Computed values

ThCr2Si2-type Co<sub>2</sub>LaP<sub>2</sub>, treated as non-magnetic / WC (remark: doubtful: it includes the strain energy of another functional's geometry) / E − E(FM start) 3.95 meV per Co atom
L10 CoPt, ferromagnetic (110) sheets with alternating magnetization / DFT-PBEsol (remark: doubtful: it includes the strain energy of another functional's geometry) / E − E(FM start) 270.2 meV per Co atom
Co<sub>8</sub>GeSi<sub>3</sub> in Pm, treated as non-magnetic / DFT-r2SCAN (remark: doubtful: it includes the strain energy of another functional's geometry) / E − E(FM start) 59.97 meV per Co atom
CoO<sub>3</sub>Zn<sub>2</sub> in Cmc2<sub>1</sub>, treated as non-magnetic / DFT-PBEsol (remark: doubtful: it includes the strain energy of another functional's geometry) / E − E(FM start) 460.0 meV per Co atom
CoS<sub>3</sub>Sn in R3c, treated as non-magnetic / rSCAN (remark: doubtful: it includes the strain energy of another functional's geometry) / E − E(FM start) 309.9 meV per Co atom
CdCoF<sub>4</sub> in Cmmm, ferromagnetic (010) sheets with alternating magnetization / rSCAN (remark: doubtful: it includes the strain energy of another functional's geometry) / E − E(FM start) -5.67 meV per Co atom
Co in Fm-3m, spins alternating (111) planes / DFT-r2SCAN (remark: doubtful: it includes the strain energy of another functional's geometry) / E − E(FM start) 391.3 meV per Co atom
cubic Laves phase Co<sub>2</sub>Hf, treated as non-magnetic / DFT-r2SCAN (remark: doubtful: it includes the strain energy of another functional's geometry) / E − E(FM start) 152.9 meV per Co atom
Co2Si in Fm-3m, spins alternating (001) planes / DFT-r2SCAN (remark: doubtful: it includes the strain energy of another functional's geometry) / E − E(FM start) 5.97 meV per Co atom
Co<sub>4</sub>NbTa in R-3m, ferromagnetic (11-20) sheets with alternating magnetization / DFT (LDA) (remark: doubtful: it includes the strain energy of another functional's geometry) / E − E(FM start) 0.01 meV per Co atom
AlCo<sub>2</sub>W in Fm-3m, ferromagnetic (001) sheets with alternating magnetization / SCAN (remark: doubtful: it includes the strain energy of another functional's geometry) / E − E(FM start) 158.9 meV per Co atom
BaCo<sub>2</sub>LaO<sub>6</sub> in P4/mmm, ferromagnetic (001) sheets with alternating magnetization / LDA+U (remark: doubtful: it includes the strain energy of another functional's geometry) / E − E(FM start) 101.8 meV per Co atom
Co<sub>3</sub>Pd in Imm2, ferromagnetic (100) sheets with alternating magnetization / LAK (remark: doubtful: it includes the strain energy of another functional's geometry) / E − E(FM start) 294.7 meV per Co atom
AuCo<sub>2</sub>Sn in P-6m2, ferromagnetic (10-10) sheets with alternating magnetization / DFT-PBE (remark: doubtful: it includes the strain energy of another functional's geometry) / E − E(FM start) 20.73 meV per Co atom
Cs3CoBr5 in I4/mcm, spins alternating (101) planes / PBEsol+U (remark: doubtful: it includes the strain energy of another functional's geometry) / E − E(FM start) -0.13 meV per Co atom
alpha-CoO<sub>4</sub>S, ferromagnetic (001) sheets with alternating magnetization / r²SCAN+rVV10 (remark: doubtful: it includes the strain energy of another functional's geometry) / E − E(FM start) -8.83 meV per Co atom